Calculated properties

According to WC, Al₂NP (Pmc2₁) (-4.5% uniaxial strain along [010]) has a strain energy E_s of 14.82 meV/atom and a stress along the uniaxial loading direction (positive for tension) of -6.875 GPa. According to SevenNet-l3i5 (machine-learned potential), Sc3Ni2Cd (P4/mmm) has an average volume per atom of 18.3 Å3/atom. At the DFT (r2SCAN) level, calcium nitride fluoride (Fd3̄m) (remark: doubtful) shows a m_h* (harmonic average over directions) of 2.996 m0. At the r2SCAN+D3(BJ) level, SrRbCO₃F (P6̄m2) (remark: without LO-TO splitting) shows a top zone-centre optical mode of 1449 1/cm. At the evGW0@PBEsol level, K2NaYI6 (R3) shows a calculated electronic band gap of 6.01 eV. According to hybrid DFT (HSE06), RhZrTi₂ (P4/mmm) has a mean density of states in a window of roughly ±0.2 eV centred on E_F of 0.698 states/eV per atom, an avg. Fermi velocity v_F of 3.245 10⁵ m/s, a Hill shear modulus of 51.00 GPa, a Young's modulus E in the Hill approximation of 136.7 GPa, a stiffness matrix element C11 of 190.5 GPa and a stiffness matrix element C12 of 153.0 GPa. According to rev-vdW-DF2, Li₂RbCs₃P₂ (Pm) (+1.5% uniaxial strain along [100]) has a strain energy E_s of 0.187 meV/atom and a stress along the uniaxial loading direction (positive for tension) of 0.111 GPa. According to rVV10, Cd2Ga2S5 (P-3m1) (remark: without LO-TO splitting) has a top zone-centre optical mode of 417 1/cm. At the PBEsol+DMFT level, Mg3TiAg4 (P4/mmm) (on the lattice of Mg3ScAg4) shows a largest long-lived d-shell local moment in the paramagnetic state of 0.781 Bohr magnetons, a maximum instantaneous local moment of a d shell of 1.901 Bohr magnetons and a quasi-particle mass in units of the bare band mass of 1.434. According to MS0, AgAsCO (P2₁/m) (remark: doubtful: it includes the strain energy of another functional's geometry) has an E_f of 0.00 eV/atom. According to HISS+SOC, Rh₃CaSiGe (P6̄m2) has a mean density of states in a window of roughly ±0.2 eV centred on E_F of 0.194 states/eV per atom. At the DFT-PBEsol level, CdZn4Te5 (R3m) shows a m_h* (harmonic average over directions) of 0.220 m0, a Hill shear modulus of 21.28 GPa, a Young's modulus E in the Hill approximation of 55.61 GPa, a stiffness matrix element C11 of 79.99 GPa and a stiffness matrix element C12 of 32.78 GPa.